formula  theory  remark  calculated forbidden gap width of the dielectric [eV]
amorphous Hf2Y2O7 on InP  dielectric-dependent PBE0  a learned potential made the glass; this method failed its lab check  6.184
amorphous SiZrO4 on 4H-SiC  dielectric-dependent PBE0  a learned potential made the glass  7.309
amorphous Zr0.8Al0.2O1.38N0.35 on Ge  dielectric-dependent PBE0  a learned potential made the glass; this method failed its lab check  4.417
GaN–a-Sr0.8Mg0.2O interface  dielectric-dependent PBE0  a learned potential made the glass  4.582